With r²SCAN, we obtain for Mo at the Σ5 (001) twist grain boundary in fcc Rh (substituting for Rh, 1.38 solute atoms per nm²) a minimum Mo-Rh internuclear distance of 2.60 Å, a Bader charge on the molybdenum solute of 1.09 e and an extra boundary-normal displacement of the grains compared with the clean boundary (positive = expansion) of 0.01 Å.